Simulation summary

double perovskite MnCoY2O6 / r2SCAN+U / high-frequency edge of the phonon DOS 660 cm^-1 / highest zone-centre LO frequency 642 cm^-1 / ⟨ωph⟩ 350 cm^-1 / Debye temp. (from avg. phonon frequency) 671 K / widest phononic band gap 0 cm^-1 / phonon zero-point energy EZP 65.0 meV/atom
Na2MgSiO4 (Pna21) / DFT-r2SCAN / high-frequency edge of the phonon DOS 1006 cm^-1 / highest zone-centre LO frequency 1006 cm^-1 / ⟨ωph⟩ 406 cm^-1 / Debye temp. (from avg. phonon frequency) 779 K / widest phononic band gap 236 cm^-1 / phonon zero-point energy EZP 75.5 meV/atom
Cu4MgY (F-43m) / DFT-r2SCAN / high-frequency edge of the phonon DOS 256 cm^-1 / ⟨ωph⟩ 159 cm^-1 / Debye temp. (from avg. phonon frequency) 306 K / widest phononic band gap 0 cm^-1 / phonon zero-point energy EZP 29.6 meV/atom / constant-volume specific heat capacity at 298 K 0.386 kJ/(kg K)
Ba3OTe2 (Pnma) / r2SCAN+rVV10 / high-frequency edge of the phonon DOS 359 cm^-1 / highest zone-centre LO frequency 359 cm^-1 / ⟨ωph⟩ 117 cm^-1 / Debye temp. (from avg. phonon frequency) 224 K / widest phononic band gap 44 cm^-1 / phonon zero-point energy EZP 21.7 meV/atom
cesium hexachlorotungstate(V) (CsWCl6) (C2/c) / r2SCAN+U+rVV10 / high-frequency edge of the phonon DOS 375 cm^-1 / ⟨ωph⟩ 160 cm^-1 / Debye temp. (from avg. phonon frequency) 306 K / widest phononic band gap 63 cm^-1 / phonon zero-point energy EZP 29.7 meV/atom / constant-volume specific heat capacity at 298 K 0.352 kJ/(kg K)
CdBeTe2 (Pmc21) / r2SCAN+rVV10 / high-frequency edge of the phonon DOS 478 cm^-1 / highest zone-centre LO frequency 478 cm^-1 / ⟨ωph⟩ 182 cm^-1 / Debye temp. (from avg. phonon frequency) 348 K / widest phononic band gap 187 cm^-1 / phonon zero-point energy EZP 33.8 meV/atom
Tb2SiO4Se (Pbcm) / DFT-r2SCAN / high-frequency edge of the phonon DOS 1005 cm^-1 / highest zone-centre LO frequency 997 cm^-1 / ⟨ωph⟩ 368 cm^-1 / Debye temp. (from avg. phonon frequency) 705 K / widest phononic band gap 238 cm^-1 / phonon zero-point energy EZP 68.4 meV/atom
CoCaSr3O6 (R-3c) / r2SCAN+U / high-frequency edge of the phonon DOS 571 cm^-1 / highest zone-centre LO frequency 570 cm^-1 / ⟨ωph⟩ 301 cm^-1 / Debye temp. (from avg. phonon frequency) 577 K / widest phononic band gap 0 cm^-1 / phonon zero-point energy EZP 55.9 meV/atom
Sr3Al2MoO9 (P-3m1) / DFT-r2SCAN / high-frequency edge of the phonon DOS 834 cm^-1 / ⟨ωph⟩ 364 cm^-1 / Debye temp. (from avg. phonon frequency) 698 K / widest phononic band gap 83 cm^-1 / phonon zero-point energy EZP 67.7 meV/atom / constant-volume specific heat capacity at 298 K 0.510 kJ/(kg K)
Ge3PO4F3 (P1) / DFT-r2SCAN / high-frequency edge of the phonon DOS 1118 cm^-1 / highest zone-centre LO frequency 1118 cm^-1 / ⟨ωph⟩ 350 cm^-1 / Debye temp. (from avg. phonon frequency) 672 K / widest phononic band gap 324 cm^-1 / phonon zero-point energy EZP 65.1 meV/atom
TiCa4N4 (P-1) / DFT-r2SCAN / high-frequency edge of the phonon DOS 729 cm^-1 / highest zone-centre LO frequency 729 cm^-1 / ⟨ωph⟩ 323 cm^-1 / Debye temp. (from avg. phonon frequency) 619 K / widest phononic band gap 42 cm^-1 / phonon zero-point energy EZP 60.0 meV/atom
ordered Cd0.2Zn0.8S (P3m1) / DFT-r2SCAN / high-frequency edge of the phonon DOS 348 cm^-1 / ⟨ωph⟩ 203 cm^-1 / Debye temp. (from avg. phonon frequency) 389 K / widest phononic band gap 61 cm^-1 / phonon zero-point energy EZP 37.7 meV/atom / constant-volume specific heat capacity at 298 K 0.425 kJ/(kg K)